{"formula": "reaction Ru(EtCp)2* → Ru(cyclo[C(CHCH3)CHCHCHCH])(EtCp)* + H* on Ru(0001) precovered with 7.5 O per nm²", "case": "supercell area of 1.59 nm²", "xc": "RPBE//rev-vdW-DF2", "remark": "the barrier may be too high, as the path starts above the reactants' lowest state", "change in apparent activation energy relative to the clean surface, both measured from the gas phase [eV]": 0.49}
{"formula": "the reaction SiH4* → SiH3* + H* on Mo(110) precovered with 10.7 F per nm²", "case": "1.12 nm² cell", "xc": "optB88-vdW//rev-vdW-DF2", "remark": "the same calculation in rev-vdW-DF2 missed its lab check on clean surfaces' barriers; the layer has a lower arrangement that the search missed; the layer rearranges into a higher form than its reference, and a lower one may exist; the clean surface's value is doubtful; the top lies below the separated reactants or products", "change in apparent activation energy relative to the clean surface, both measured from the gas phase [eV]": 1.04}